Simulation summary

HfS4Ti (I-4) | PBEsol | hole eff. mass (directional harmonic avg.): 1.946 m_0 | arithmetic mean of the Voigt and Reuss shear moduli: 7.63 GPa | E_Hill: 18.89 GPa | C11: 20.10 GPa | C12: 1.50 GPa
YSc2GaN4 (P1), P1 order with 54% unlike pairs | TM | hole eff. mass (directional harmonic avg.): 0.506 m_0
Cd3Mg2S4Te (R3m) | LAK | hole eff. mass (directional harmonic avg.): 0.507 m_0
Au2NaRb3Sb2 (Pm), on the lattice of K3NaAu2Sb2 | v2-sregTM (remark: doubtful) | hole eff. mass (directional harmonic avg.): 1.461 m_0
HfO5SeZr (Pm) | optPBE-vdW (remark: doubtful) | hole eff. mass (directional harmonic avg.): 0.653 m_0
C6H16O4P2 (P-1), at 8 GPa | HSE06+D3 (remark: doubtful) | hole eff. mass (directional harmonic avg.): 1.243 m_0
C5H8O3 (C2/c) | optB88-vdW (remark: doubtful) | hole eff. mass (directional harmonic avg.): 3.114 m_0
CdMg2O4Sn (Imm2) | SCAN | hole eff. mass (directional harmonic avg.): 0.485 m_0
zinc antimonate (ZnSb2O6) (C2/m), at 5 GPa | r²SCAN | hole eff. mass (directional harmonic avg.): 1.338 m_0
Ba2CdO3 (Pnma) | PBEsol | hole eff. mass (directional harmonic avg.): 1.817 m_0
O8SnW2 (P-3m1) | N12 | hole eff. mass (directional harmonic avg.): 3.015 m_0
C10H6O2 (P-1), at 0.5 GPa | r²SCAN+D3(BJ) | hole eff. mass (directional harmonic avg.): 1.495 m_0
AlGa6PSb6 (Imm2), -1% biaxial strain in the (001) plane | r²SCAN+rVV10 | hole eff. mass (directional harmonic avg.): 0.186 m_0 | strain energy per atom: 1.709 meV per atom | average in-plane normal stress (+ tensile, − compressive): -1.024 GPa
CdMg2SSe2 (Imm2) | PBEsol | hole eff. mass (directional harmonic avg.): 0.495 m_0
CdMg7S6Se2 (P3m1), +3% biaxial strain in the (0001) plane | r²SCAN | hole eff. mass (directional harmonic avg.): 0.775 m_0 | strain energy per atom: 13.19 meV per atom | average in-plane normal stress (+ tensile, − compressive): 2.932 GPa
InN6Sc5 (P2/m) | TPSS | hole eff. mass (directional harmonic avg.): 0.437 m_0
In2N5Sc2Y (R3m), +1% uniaxial strain along [0001] | r²SCAN | hole eff. mass (directional harmonic avg.): 0.438 m_0 | strain energy per atom: 1.229 meV per atom | uniaxial normal stress (compression negative): 3.404 GPa
SiAsS3 (C2/m) | rev-vdW-DF2 | hole eff. mass (directional harmonic avg.): 1.177 m_0 | median photon energy of the optical transitions: 4.003 eV
As2CdMg2O8 (P-1), on the lattice of Mg2CuAs2O8 | r²SCAN | hole eff. mass (directional harmonic avg.): 2.628 m_0
Ge2Si3Sn (I-4m2) | r²SCAN | hole eff. mass (directional harmonic avg.): 0.140 m_0 | arithmetic mean of the Voigt and Reuss shear moduli: 53.11 GPa | E_Hill: 129.6 GPa | C11: 156.8 GPa | C12: 24.74 GPa
Rh4S3Sb4Se (R3), +3% biaxial strain in the (0001) plane, other dimensions held | r²SCAN | hole eff. mass (directional harmonic avg.): 0.414 m_0 | strain energy per atom: 29.70 meV per atom | average in-plane normal stress (+ tensile, − compressive): 7.851 GPa
CaPb2Te3 (Immm), +1% uniaxial strain along [010], other dimensions held | TASK | hole eff. mass (directional harmonic avg.): 0.209 m_0
Rb4O8ICl3 (Imm2) | HLE16 | hole eff. mass (directional harmonic avg.): 2.973 m_0
Ga8P7Sb (I-42m) | GLLB-SC | hole eff. mass (directional harmonic avg.): 0.221 m_0